DFT results

a-In-Zn-O (cation ratio In:Zn = 2:1), O atom (bonded to 3 In and 1 Zn at 1.97 to 2.33 Å), defect-free, quenched sample 7; HSE06 on r2SCAN geometries (remark: such values missed their lab check; a learned potential made the glass); ¹⁷O QCC (C_Q) 1.11 MHz
amorphous In-Ga-Zn-O (In:Ga:Zn = 3:2:1), O atom (bonded to 2 In and 2 Ga; 2.87 Å from the defect) at an O vacancy holding one H (charge -1; as H on metal; the missing O was bonded to 1 In, 1 Ga and 2 Zn; nearest metals Ga at 1.8 Å, Zn at 1.8 Å, In at 2.4 Å, Zn at 2.4 Å and Ga at 2.6 Å); r2SCAN (remark: such values missed their lab check; a learned potential made the glass; it may ionize in a larger cell; metals trap two of the electrons, and in HSE06 such forms are almost never as stable as charge +1); ¹⁷O QCC (C_Q) -3.82 MHz; asymmetry parameter η of the electric field gradient tensor 0.09
amorphous In-Ga-Zn-O (In:Ga:Zn = 2:3:1), O atom (bonded to 3 Ga; 3.82 Å from the defect) at interstitial H (charge +1; as a hydroxyl; nearest metals Ga at 2.3 Å, Ga at 2.6 Å, In at 2.6 Å, In at 3.0 Å and Ga at 3.0 Å); LAK on r2SCAN geometries (remark: such values missed their lab check; a learned potential made the glass); ¹⁷O QCC (C_Q) 4.65 MHz
amorphous In-Ga oxide (In:Ga = 2:1), O atom (bonded to 1 In and 2 Ga at 1.82 to 2.20 Å), defect-free, quenched sample 7; HSE06 on r2SCAN geometries (remark: such values missed their lab check; a learned potential made the glass); ¹⁷O QCC (C_Q) 5.05 MHz